Calculated properties

Q: What does r²SCAN give for the (10-10) face of Cs4RbCuSb2 (R-3m, rhombohedral) (t_film = 9.1 Å)?
A: The E_vac − E_CBM is 1.35 eV.

Q: What does r2SCAN+rVV10 give for the (010) face of Mg2Cd3S4Se (Imm2, orthorhombic) (t_film = 8.2 Å)?
A: The E_vac − E_CBM is 3.81 eV.

Q: What does HISS give for a sheet of SbSeCl (C2/m, monoclinic) (4-layer slab)?
A: The E_vac − E_CBM is 4.71 eV.

Q: What does vdW-DF-C09 give for the (100) face of MgTl2Cl4 (C2/m, monoclinic) (t_film = 11.6 Å)?
A: The E_vac − E_CBM is 2.92 eV.

Q: What does GGA-PBEsol give for the (100) face of InAl4P5 (I-4, tetragonal) (t_film = 17.5 Å)?
A: The E_vac − E_CBM is 4.37 eV.

Task: estimate the HSE result for the (100) face of Pb4SnS5 (C2/m, monoclinic) (t_film = 12.0 Å).
Answer: E_vac − E_CBM 3.49 eV

Q: What does r2SCAN+rVV10 give for the (001) surface of LaCrS3 (Pnma) (13.0 Å film)?
A: The E_vac − E_CBM is 4.15 eV.

Task: estimate the HISS result for the (100) face of K2PtH4 (P42/mnm, tetragonal) (t_film = 5.6 Å).
Answer: E_vac − E_CBM 1.22 eV